Calculated properties

| Crystal | Symmetry | Case | Method | Remark | Result |
|---|---|---|---|---|---|
| TiZr₂NbSi₄ | Pmm2 | - | PBEsol | - | ΔH_f -0.59 eV atom⁻¹ |
| ordered Ba₀.₂₅Ca₀.₇₅O | C2/m | - | PBE+D3(BJ) | doubtful: it includes the strain energy of another functional's geometry | ΔH_f -2.87 eV atom⁻¹ |
| ordered In₀.₅GaAl₀.₅O₃ | R3 | -1.5% biaxial strain in the (0001) plane | PBEsol | - | volume 10.0 Å3/atom |
| LaBiAl2O6 | P-3m1 | - | revPBE | - | calculated smallest valence-to-conduction band gap at the same k-point 2.553 eV |
| CdHgZnS3 | P3m1 | - | HSE06 | - | calculated smallest valence-to-conduction band gap at the same k-point 1.524 eV |
| ordered Si₀.₅Ge₀.₂₅Sn₀.₂₅ | P3m1 | -1% biaxial strain in the (0001) plane | GFN1-xTB (tight binding) | - | total energy per atom referenced to zero strain 2.101 meV per atom; average in-plane stress (tensile positive) -1.335 GPa |
| GeYSbS₄ | I4̄m2 | - | PBEsol | - | crystallographic density D_x 4.335 g/cm3; mean nearest-neighbor separation 2.682 Å; lattice parameter a 5.423 Å; c-axis lattice parameter 10.72 Å; avg. NN distance at the Y site (6 neighbors) 2.709 Å |
| GeSi7 | Amm2 | -0.5% biaxial strain in the (100) plane | PBEsol | doubtful | conduction-band effective mass 0.31 mₑ |